compound; symmetry; case; functional; remark; result
monoclinic La2O2(SO4); #15; mobile holes (h⁺); HSE06+SOC; -; "300 K Seebeck coefficient when doped to 1e+18 carriers per cubic centimeter 772 μV K⁻¹; 300 K Seebeck coefficient when doped to 1e+19 carriers per cubic centimeter 573 μV K⁻¹; 300 K Seebeck coefficient when doped to 1e+20 carriers per cubic centimeter 375 μV K⁻¹; 300 K Seebeck coefficient when doped to 1e+21 carriers per cubic centimeter 179 μV K⁻¹"
tetragonal ZnBeSe2; #115; mobile holes (h⁺); r²SCAN+SOC; -; "300 K Seebeck coefficient when doped to 1e+18 carriers per cubic centimeter 416 μV K⁻¹; 300 K Seebeck coefficient when doped to 1e+19 carriers per cubic centimeter 236 μV K⁻¹; 300 K Seebeck coefficient when doped to 1e+20 carriers per cubic centimeter 121 μV K⁻¹; 300 K Seebeck coefficient when doped to 1e+21 carriers per cubic centimeter 45 μV K⁻¹"
monoclinic Bi6HfO8(PO4)2; #5; mobile electrons; r²SCAN+SOC; -; "300 K Seebeck coefficient when doped to 1e+18 carriers per cubic centimeter -522 μV K⁻¹; 300 K Seebeck coefficient when doped to 1e+19 carriers per cubic centimeter -325 μV K⁻¹; 300 K Seebeck coefficient when doped to 1e+20 carriers per cubic centimeter -140 μV K⁻¹; 300 K Seebeck coefficient when doped to 1e+21 carriers per cubic centimeter -18 μV K⁻¹"
Ba3Y2WO9; P-3m1; electrons; r²SCAN+SOC; -; "300 K Seebeck coefficient when doped to 1e+18 carriers per cubic centimeter -590 μV K⁻¹; 300 K Seebeck coefficient when doped to 1e+19 carriers per cubic centimeter -397 μV K⁻¹; 300 K Seebeck coefficient when doped to 1e+20 carriers per cubic centimeter -242 μV K⁻¹; 300 K Seebeck coefficient when doped to 1e+21 carriers per cubic centimeter -114 μV K⁻¹"
6H hexagonal perovskite Ba3SrTa2O9; -; mobile holes (h⁺); r²SCAN+SOC; The holes are so heavy that they may hop rather than move in bands, which the calculation assumes; "300 K Seebeck coefficient when doped to 1e+18 carriers per cubic centimeter 808 μV K⁻¹; 300 K Seebeck coefficient when doped to 1e+19 carriers per cubic centimeter 610 μV K⁻¹; 300 K Seebeck coefficient when doped to 1e+20 carriers per cubic centimeter 411 μV K⁻¹; 300 K Seebeck coefficient when doped to 1e+21 carriers per cubic centimeter 205 μV K⁻¹"
Ba2MgGe2O7; P-421m; electrons; r²SCAN+SOC; -; "300 K Seebeck coefficient when doped to 1e+18 carriers per cubic centimeter -382 μV K⁻¹; 300 K Seebeck coefficient when doped to 1e+19 carriers per cubic centimeter -193 μV K⁻¹; 300 K Seebeck coefficient when doped to 1e+20 carriers per cubic centimeter -58 μV K⁻¹"
tetragonal Al4CON2; #121; mobile electrons; r²SCAN+SOC; -; "300 K Seebeck coefficient when doped to 1e+18 carriers per cubic centimeter -379 μV K⁻¹; 300 K Seebeck coefficient when doped to 1e+19 carriers per cubic centimeter -190 μV K⁻¹; 300 K Seebeck coefficient when doped to 1e+20 carriers per cubic centimeter -57 μV K⁻¹"
tetragonal CuZn2AlSe4; #121; mobile electrons; r²SCAN+SOC; -; "300 K Seebeck coefficient when doped to 1e+18 carriers per cubic centimeter -245 μV K⁻¹; 300 K Seebeck coefficient when doped to 1e+19 carriers per cubic centimeter -89 μV K⁻¹; 300 K Seebeck coefficient when doped to 1e+20 carriers per cubic centimeter -24 μV K⁻¹"